Calculated properties

[r²SCAN+rVV10] Si32C16O48H32 model of organosilicate glass (SiCOH) in which one bridge in four is CH2, reaction Si-C + H2S → Si-SH + H-C of one molecule with one Si-C bond, in the product state for a single 1.87 Å bond selected for its low transition-state energy, attacked Si coordinated by 2 O and 2 C, leaving C by 2 H and 2 Si at 109°, 110° and 111° to that bond (remark: the glass is a bond-switching model): distance from the attacked Si to the leaving C = 3.97 Å, distance from the attacked Si to the molecule's S = 2.14 Å, distance from the molecule's S to the transferred H = 2.71 Å, distance from the leaving C to the transferred H = 1.09 Å